| Compound | Symmetry | System | Theory | Remark | Result | lab value |
|---|---|---|---|---|---|---|
| TaPtTe<sub>4</sub> | P2/m | - | GGA-PBEsol | doubtful: it includes the strain energy of another functional's geometry | formation energy -0.22 eV/atom | - |
| Hf<sub>2</sub>ZrTi<sub>3</sub>Sn<sub>3</sub> | Amm2 | - | r²SCAN | - | formation energy -0.43 eV/atom | - |
| HfNbCS | P-6m2 | - | PBEsol+DMFT | - | largest persistent d-electron local moment in the paramagnet 0.066 Bohr magnetons; highest instantaneous on-site magnetic moment of the d electrons 1.680 Bohr magnetons; quasiparticle mass enhancement 1.062 | - |
| ordered HgSe<sub>0.75</sub>Te<sub>0.25</sub> | R3m | at the lattice parameters of Cd<sub>4</sub>Se<sub>3</sub>Te | r²SCAN | - | nearest-neighbor distance averaged over all atoms 2.680 Å; average distance from the Hg site to its 4 nearest neighbors 2.707 Å | - |
| MgCd3Te4 | P-4m2 | - | vdW-DF-cx | - | average volume per atom 34.2 Å3/atom | - |
| B<sub>5</sub>PAs<sub>3</sub>Sb | R3m | (0001)-plane biaxial strain: -1% | HSE06 | - | calculated minimum direct energy gap 2.415 eV | - |
| Pt<sub>7</sub>Ni<sub>4</sub> | P-1 | - | LDA | - | net magnetization 0.44 Bohr magnetons per atom | - |
| scheelite-type KTcO4 | I41/a | -0.8% biaxial strain in the (001) plane | GGA-PBEsol | - | unit cell dimension a 5.609 Å; cell parameter along the c axis 12.68 Å; D<sub>calc</sub> 3.346 g/cm3; nearest-neighbor distance averaged over all atoms 1.890 Å; shortest O–X distance (X in the first shell) 1.712 Å; longest O bond length in the first coordination shell 1.712 Å | unstrained KTcO4 (scheelite, I41/a): a = 5.654 Å (X-ray diffraction) |
| Sm3InO | Pm-3m | - | GGA-PBEsol | - | net magnetization 3.54 Bohr magnetons per atom | - |
| Cs<sub>2</sub>PdF<sub>3</sub>Br | Amm2 | - | SevenNet-0+D3(BJ) (machine-learned potential) | - | frequency of the lowest Γ-point optical mode (negative values denote imaginary frequencies) 42.42 cm⁻¹ | - |
| CsMnI<sub>3</sub> | Pm-3m | - | HSE06 | - | calculated energy band gap 2.41 eV | - |
| ordered Sc<sub>0.75</sub>Ga<sub>0.25</sub>N | P-6m2 | - | r²SCAN | without LO-TO splitting | highest optical phonon frequency at Γ 676 cm⁻¹ | - |
| Ti<sub>2</sub>Ni<sub>2</sub>Au | P4/mbm | - | SevenNet-l3i5 (machine-learned potential) | without LO-TO splitting | highest optical phonon frequency at Γ 288 cm⁻¹ | - |
| Ti3Co2Cu | P-3m1 | - | GGA-PBEsol | - | net magnetization 0.13 Bohr magnetons per atom | - |
| NiZnSi6N6 | Fm-3m | - | HSE06 | - | calculated minimum direct energy gap 1.455 eV; directionally averaged hole effective mass (harmonic mean) 1.085 m_e | - |
| BaRh2Sn | P63/mmc | -1% biaxial strain in the (10-10) plane | r²SCAN | - | average DOS within approximately ±0.2 eV of the Fermi level 0.629 states/eV per atom; total energy per atom referenced to zero strain 1.742 meV per atom; mean in-plane normal stress in the tension-positive convention -1.205 GPa | - |